{"formula": "amorphous InGaZnO4 (cooled at 270 K/ps)", "case": "O atom (bonded to 2 In and 1 Ga; 3.17 Å from the defect) at an O vacancy holding one H (charge +1; as H on metal; the missing O was bonded to 2 In and 1 Ga; nearest metals Ga at 1.9 Å, In at 2.3 Å, In at 2.6 Å, Zn at 2.8 Å and In at 3.1 Å)", "xc": "r²SCAN", "remark": "not checked against measurements; a learned potential made the glass; without the cell's charged background, about 0.2 eV higher per unit of positive charge; with the core hole its sign may differ", "initial-state ΔBE(O 1s) vs. the O mean in the defect-free film [eV]": 0.30, "O 1s binding energy shift without final-state effects, relative to the same atom in the absence of the defect [eV]": 0.15}
{"formula": "amorphous In-Ga-Zn-O (In:Ga:Zn = 4:1:1)", "case": "O atom (bonded to 2 In and 2 Zn; 3.49 Å from the defect) at an O vacancy holding one H (charge +1; as H on metal; the missing O was bonded to 4 In; nearest metals In at 2.0 Å, In at 2.1 Å, In at 2.2 Å, In at 2.8 Å and In at 3.7 Å)", "xc": "r²SCAN", "remark": "not checked against measurements; a learned potential made the glass; without the cell's charged background, about 0.2 eV higher per unit of positive charge; with the core hole its sign may differ", "initial-state ΔBE(O 1s) vs. the O mean in the defect-free film [eV]": 0.34, "O 1s binding energy shift without final-state effects, relative to the same atom in the absence of the defect [eV]": 0.18}
{"formula": "amorphous InGaO_x (In/Ga = 1/1)", "case": "O atom (bonded to 1 In and 2 Ga; to 2 In and 2 Ga without the defect; 2.22 Å from the defect) at interstitial H (charge -1; as a hydroxyl; nearest metals Ga at 2.4 Å, In at 2.6 Å, In at 2.7 Å, Ga at 2.8 Å and Ga at 2.9 Å)", "xc": "r²SCAN", "remark": "not checked against measurements; a learned potential made the glass; the structure isn't a minimum in HSE06; metals trap two of the electrons, and in HSE06 such forms are almost never as stable as charge +1; includes a lasting rearrangement of the glass; without the cell's charged background, about 0.2 eV higher per unit of positive charge; with the core hole its sign may differ", "initial-state ΔBE(O 1s) vs. the O mean in the defect-free film [eV]": -0.41, "O 1s binding energy shift without final-state effects, relative to the same atom in the absence of the defect [eV]": -0.32}
{"formula": "amorphous In-Zn oxide (In:Zn = 1:1)", "case": "O atom (bonded to 2 In and 2 Zn; 3.98 Å from the defect) at interstitial H (charge -1; as H on metal; nearest metals In at 1.8 Å, In at 2.0 Å, In at 2.9 Å, In at 2.9 Å and In at 3.0 Å)", "xc": "r²SCAN", "remark": "not checked against measurements; a learned potential made the glass; usually not the lowest form at this charge; without the cell's charged background, about 0.2 eV higher per unit of positive charge; with the core hole its sign may differ", "initial-state ΔBE(O 1s) vs. the O mean in the defect-free film [eV]": -0.02, "O 1s binding energy shift without final-state effects, relative to the same atom in the absence of the defect [eV]": 0.08}
{"formula": "amorphous In-Ga-Zn-O (In:Ga:Zn = 2:1:2)", "case": "O atom (bonded to 1 Ga and 3 Zn; 2.84 Å from the defect) at an O vacancy (charge 0; the missing O was bonded to 1 In, 1 Ga and 2 Zn; nearest metals Zn at 1.6 Å, Ga at 1.8 Å, Zn at 1.8 Å, In at 2.9 Å and Zn at 3.4 Å)", "xc": "r²SCAN", "remark": "not checked against measurements; a learned potential made the glass; with the core hole its sign may differ", "initial-state ΔBE(O 1s) vs. the O mean in the defect-free film [eV]": -0.53, "O 1s binding energy shift without final-state effects, relative to the same atom in the absence of the defect [eV]": -0.09}
{"formula": "amorphous In-Ga-Zn oxide (In:Ga:Zn = 1:3:6)", "case": "O atom (bonded to 1 Ga and 2 Zn; 3.12 Å from the defect) at an O vacancy (charge 0; the missing O was bonded to 2 Ga and 2 Zn; nearest metals Ga at 1.4 Å, Ga at 1.6 Å, Zn at 2.1 Å, Zn at 2.5 Å and Zn at 3.3 Å)", "xc": "r²SCAN", "remark": "not checked against measurements; a learned potential made the glass; with the core hole its sign may differ", "initial-state ΔBE(O 1s) vs. the O mean in the defect-free film [eV]": -0.39, "O 1s binding energy shift without final-state effects, relative to the same atom in the absence of the defect [eV]": 0.08}
{"formula": "amorphous In-Ga-Zn-O (In:Ga:Zn = 10:1:1)", "case": "O atom (bonded to 2 In and 1 Ga; 2.94 Å from the defect) at interstitial H (charge +1; as a hydroxyl; nearest metals Ga at 2.4 Å, In at 2.6 Å, In at 2.9 Å, In at 3.1 Å and In at 3.3 Å)", "xc": "r²SCAN", "remark": "not checked against measurements; a learned potential made the glass; includes a lasting rearrangement of the glass; without the cell's charged background, about 0.2 eV higher per unit of positive charge; with the core hole its sign may differ", "initial-state ΔBE(O 1s) vs. the O mean in the defect-free film [eV]": -0.51, "O 1s binding energy shift without final-state effects, relative to the same atom in the absence of the defect [eV]": -0.22}